Computed values

1. Hf₆C₅ (#166), neutral hafnium vacancy defect (site 3 of 3), 33-atom cell, C-rich: r²SCAN+SOC (remark: doubtful: it includes the strain energy of another functional's geometry) energy of formation 3.16 eV
2. (100)-oriented BeHg₂Te₃ surface (#36), 13.1 Å film: HISS calculated minimum direct energy gap 2.095 eV
3. thortveitite-type zinc pyrovanadate: GGA-PBEsol average ε∞ 5.601, directionally averaged long-wavelength refractive index 2.367
4. FeCu₂Co₂Pt₄ (#8): MACE-MPA-0 (machine-learned potential) formation energy from the elements -0.09 eV atom⁻¹
5. (110)-oriented MgYScAl surface (#216), 5.0 Å film: vdW-DF3-opt2 electron work function 3.67 eV
6. (110)-oriented ordered FeGe₀.₅Si₀.₅ surface (#123), 3.9 Å film: LDA D(E) averaged from about 0.2 eV below to about 0.2 eV above EF 1.112 states/eV per atom, spin polarization near EF -60.41 %, largest on-site spin moment 1.841 Bohr magnetons
7. IrRh₃Cu₃ (#176): HSE D(E) averaged from about 0.4 eV below to about 0.4 eV above EF 0.670 states/eV per atom
8. MgRh₂Bi₄ (#166), magnesium-site silver, 1 in 4: GGA-PBEsol ΔE_sub 0.95 eV
9. SrGeF, (11-20) film, about 8 Å thick (on the ordered crystal's own axes), with Si for the outermost Ge: HSE (remark: doubtful) calculated band gap 0.71 eV
10. Sc2CuGa2 (C2/m): GGA-PBEsol Debye temperature from elastic constants 395.2 K
11. HfSn4S9Se (Cm): r²SCAN+D3(BJ) mean layer spacing 5.991 Å
12. ordered HfSnS₃.₅Se₀.₅ (#6), neutral selenium-on-tin antisite defect (next to 6 S), 24-atom cell, from the pure elements: MACE-MPA-0 (machine-learned potential) (remark: doubtful: it includes the strain energy of another functional's geometry) energy of formation 2.22 eV
13. barium diselenite (#15), sheet, 2 layers: r²SCAN+D3(BJ) ionization energy 6.49 eV
14. Sc₄CoNi₃ (#123): GGA-PBEsol D(E) averaged from about 0.4 eV below to about 0.4 eV above EF 0.663 states/eV per atom, spin polarization near EF 1.89 %, largest on-site spin moment 0.439 Bohr magnetons
15. (110)-oriented LaPt surface (#225), 8.4 Å film: GGA-PBEsol surface formation energy 1.11 J/m^2
16. In₂GaAl₃P₆ (#156), neutral indium vacancy defect (site 2 of 2), 36-atom cell: PBEsol+D3(BJ) (remark: doubtful) net μ_spin per cell 1.003 Bohr magnetons